[r²SCAN] added chlorine atom in amorphous Ti42C17N41, mean value for the set of cells (remark: not checked against measurements; the glass itself settled at a saddle, which makes this unsure; a site's energy may be too low, if the glass itself settled; a most stable site has a host atom moved to another place, and a lower one may have been missed; an unconverged hop may be higher; leaves out a cell with no converged saddle; a learned potential made the glass): zero-point vibrational correction to Ea for diffusion = 0.00 eV
[r²SCAN] added carbon atom in amorphous Ru72B28, mean value for the set of cells (remark: not checked against measurements; a site's energy may be too low, if the glass itself settled; a most stable site has a host atom moved to another place, and a lower one may have been missed; a learned potential made the glass): zero-point vibrational correction to Ea for diffusion = -0.02 eV